DFT results

r²SCAN run on Cu3NiPd2O6 [Pmmm] finished: maximum on-site magnetic moment = 0.50 μ_B, saturation magnetization = 0.00 T, energy advantage of parallel spin alignment over the best alternative arrangement = -38 meV per magnetic atom
r2SCAN+U run on GaCrTeO6 [P42nm] finished: maximum on-site magnetic moment = 2.43 μ_B, saturation magnetization = 0.00 T, energy advantage of parallel spin alignment over the best alternative arrangement = -2 meV per magnetic atom
HSE06 run on chromous fluoride [P21/c, #14] finished: maximum on-site magnetic moment = 3.13 μ_B, saturation magnetization = 0.00 T, energy advantage of parallel spin alignment over the best alternative arrangement = -4 meV per magnetic atom; vs observed: ordered moment 3.96 μB (for Cr, 4.2 K)
r²SCAN run on La2Lu6Ga [I4/mmm] (remark: the magnetic order is undecided) finished: maximum on-site magnetic moment = 0.42 μ_B, saturation magnetization = 0.00 T, magnitude of the spin polarisation of the Fermi-level density of states = 0.00 %, energy advantage of parallel spin alignment over the best alternative arrangement = -2 meV per magnetic atom
r2SCAN+rVV10 run on Cd4Mn5SbTe8 [I-4m2] finished: maximum on-site magnetic moment = 4.35 μ_B, saturation magnetization = 0.28 T, magnitude of the spin polarisation of the Fermi-level density of states = 100 %, energy advantage of parallel spin alignment over the best alternative arrangement = -9 meV per magnetic atom
r2SCAN+U run on LiMoO3 [Cc, #9] (remark: the magnetic order is undecided) finished: maximum on-site magnetic moment = 0.49 μ_B, saturation magnetization = 0.00 T, energy advantage of parallel spin alignment over the best alternative arrangement = 0.0 meV per magnetic atom
r²SCAN run on Ba2Ni3N2 [Cmce, #64] (remark: the magnetic order is undecided) finished: maximum on-site magnetic moment = 0.39 μ_B, saturation magnetization = 0.10 T, magnitude of the spin polarisation of the Fermi-level density of states = 2 %, energy advantage of parallel spin alignment over the best alternative arrangement = 0.0 meV per magnetic atom
r2SCAN+U run on CoO2 [Pnnm] finished: maximum on-site magnetic moment = 0.36 μ_B, saturation magnetization = 0.47 T, magnitude of the spin polarisation of the Fermi-level density of states = 100 %, energy advantage of parallel spin alignment over the best alternative arrangement = 26 meV per magnetic atom
r²SCAN run on Sr3CaCo4N4 [Pmmm, #47] finished: maximum on-site magnetic moment = 1.37 μ_B, saturation magnetization = 0.00 T, energy advantage of parallel spin alignment over the best alternative arrangement = -326 meV per magnetic atom
r²SCAN run on Ti2Nb3Al [P-3m1] (remark: the magnetic order is undecided) finished: maximum on-site magnetic moment = 0.18 μ_B, saturation magnetization = 0.00 T, magnitude of the spin polarisation of the Fermi-level density of states = 0.00 %, energy advantage of parallel spin alignment over the best alternative arrangement = 0.0 meV per magnetic atom
r²SCAN run on V3Mn15Fe3Si7 [R3, #146] finished: maximum on-site magnetic moment = 2.98 μ_B, saturation magnetization = 0.15 T, magnitude of the spin polarisation of the Fermi-level density of states = 100 %
r2SCAN+U run on CsNiO2 [P6/mmm, #191] finished: maximum on-site magnetic moment = 0.84 μ_B, saturation magnetization = 0.00 T, energy advantage of parallel spin alignment over the best alternative arrangement = -3 meV per magnetic atom